| formula | symmetry | functional | result |
|---|---|---|---|
| NiTeO2 | R-3m | r2SCAN meta-GGA | mean Ni spin magnetic moment including the spin polarization it induces 1.96 μ_B |
| iron palladium oxide (FePd3O6) | Cmmm | r²SCAN+U | mean Fe spin magnetic moment including the spin polarization it induces 4 μ_B |
| CrSeS | P21/m | r2SCAN meta-GGA | mean Cr spin magnetic moment including the spin polarization it induces 2.25 μ_B |
| calcium rhodium oxide (Ca2RhO3) | Immm | r2SCAN meta-GGA | mean Rh spin magnetic moment including the spin polarization it induces 0.99 μ_B |
| Ba2FeN2 | C2/m | r2SCAN meta-GGA | mean Fe spin magnetic moment including the spin polarization it induces 3.05 μ_B |
| calcium nickel platinum oxide (CaNiPtO4) | Imma | r²SCAN+U | mean Ni spin magnetic moment including the spin polarization it induces 2 μ_B |
| BaLuCuFeO5 | P4mm | r2SCAN meta-GGA | mean Cu spin magnetic moment including the spin polarization it induces 0.62 μ_B; mean Fe spin magnetic moment including the spin polarization it induces 4.7 μ_B |
| Cs2TcBrCl5 | I4mm | r²SCAN+rVV10 | mean Tc spin magnetic moment including the spin polarization it induces 3 μ_B |
| AlSnIrO6 | P-31c | r2SCAN meta-GGA | mean Ir spin magnetic moment including the spin polarization it induces 1.84 μ_B |
| potassium cobalt oxide (K3CoO2) | Pnma | r2SCAN meta-GGA | mean Co spin magnetic moment including the spin polarization it induces 2 μ_B |
| Fr2RbZnF6 | Fm-3m | r2SCAN meta-GGA | mean Zn spin magnetic moment including the spin polarization it induces 1 μ_B |
| copper magnesium manganese oxide (CuMg30MnO32) | P4/mmm | r2SCAN meta-GGA | mean Cu spin magnetic moment including the spin polarization it induces 0.72 μ_B; mean Mn spin magnetic moment including the spin polarization it induces 4.71 μ_B |